DFT results

Q: What does r2SCAN+U give for silver nickel fluoride (Ag<sub>2</sub>Ni<sub>3</sub>F<sub>8</sub>) [C2/m, No. 12]?
A: The mean atomic volume is 13.6 Å^3/atom.

Q: What does r2SCAN give for chromium cobalt zinc carbide (CrCo<sub>2</sub>ZnC) [P4/mmm, No. 123]?
A: The ⟨V<sub>Bader</sub>⟩(Cr) is 10.1 Å^3, the ⟨V<sub>Bader</sub>⟩(Co) is 11.3 Å^3, the ⟨V<sub>Bader</sub>⟩(Zn) is 13.3 Å^3 and the ⟨V<sub>Bader</sub>⟩(C) is 8.7 Å^3.

Task: estimate the r2SCAN+rVV10 result for Tl3CeTe3 [P21/m].
Answer: ⟨V<sub>Bader</sub>⟩(Tl) 36.5 Å^3, ⟨V<sub>Bader</sub>⟩(Ce) 23.0 Å^3 and ⟨V<sub>Bader</sub>⟩(Te) 43.6 Å^3

Q: What does r2SCAN give for Ti<sub>4</sub>RuPd intermetallic [P4/mmm, No. 123] (remark: metallic, and in good metals electrons carry most of the heat)?
A: The electronic thermal conductivity κ<sub>e</sub> at 300 K estimated using the Wiedemann-Franz law is 34 W/(m K), the K/μ is 2.03, the compressional wave velocity is 6.16 km s⁻¹, the transverse wave speed c<sub>T</sub> is 3.36 km s⁻¹, the mean sound velocity v<sub>m</sub> is 3.74 km s⁻¹, the T<sub>Debye</sub> is 447 K and the minimum lattice thermal conductivity is 1.2 W/(m K).

Q: What does r2SCAN give for potassium zinc oxide (K<sub>2</sub>Zn<sub>2</sub>O<sub>3</sub>) [P2<sub>1</sub>/c, No. 14]?
A: The mean atomic volume is 14.8 Å^3/atom.

Q: What does r2SCAN give for BaBiF6 [R-3m]?
A: The E<sub>form</sub> is -2.95 eV per atom.

Q: What does r2SCAN give for hafnium tungsten silicide (HfWSi) [Pnma, No. 62]?
A: The ħω_p is 3.26 eV, the rms Fermi velocity ⟨v_F²⟩^(1/2) is 4.25 ×10⁵ m/s, the electrical resistivity times electron MFP is 21.1 ×10⁻¹⁶ Ω m², the smallest principal plasma frequency is 2.73 eV, the plasma frequency along the direction where it is highest is 3.69 eV and the electrical resistivity times electron mean free path (ρ·λ) for transport along the best axis is 16.7 ×10⁻¹⁶ Ω m².

Task: estimate the r2SCAN+rVV10 result for C<sub>20</sub>H<sub>34</sub>N<sub>6</sub>NiO<sub>4</sub> [P-1, No. 2].
Answer: electron band mass 20.00 m₀